crystal; symmetry; system; functional; remark; result
Sn at the (114)[1-10] Σ9 STGB of fcc Rh; -; occupying Rh lattice sites, 0.82 solutes per nm²; r²SCAN + Landauer transport; "this method missed its lab check on pure metals' clean boundaries; may not be converged"; "segregation-induced change in GB specific resistance 0.049 fΩ m²; resistance-area product 0.458 fΩ m²; mean electron reflectivity 52.1 %; area-normalized Landauer conductance 1.137 ×10¹⁵ S/m²"
adsorbed Ni(CO)₄ on NiSi(111) (mixed Ni/Si termination, CO precoverage 6.9 nm⁻²); -; A = 1.16 nm²; RPBE//rev-vdW-DF2; "the same calculation in rev-vdW-DF2 missed its lab check on clean surfaces; the surface itself rearranges"; adsorption energy (negative values indicate binding) 0.40 eV
Ru(0001) surface with a 1/4 ML p(2×2) oxygen adlayer in hcp hollow sites; -; "surface O atom (bonded to 3 Ru, and to Hf of the adsorbate; 0.3 Å above the adsorbate-free surface's top heavy atom) beside reacted Hf(MeCp)2Me(OMe) (split into C13H17HfO (on O) and CH3 (on Ru)), θ = 0.57 nm⁻²"; RPBE ΔSCF on r²SCAN+rVV10 geometries; "its lab check passed, but had no case like this; other products may be lower"; O 1s binding energy (referenced to the Fermi level, calibrated to one measured line) 530.53 eV
platinum (Pt); Fm-3m, #225; bound vacancy–argon pair, argon with 12 Pt in its first coordination shell; r²SCAN; "not checked against measurements; run without spin, though r2SCAN would give the crystal moments; the small cell strains the interstitial, raising its energy"; "interstitial Ar–vacancy binding energy without zero-point correction (positive = attractive) 5.34 eV; interstitial Ar–vacancy binding energy including zero-point energy (positive = attractive) 5.34 eV"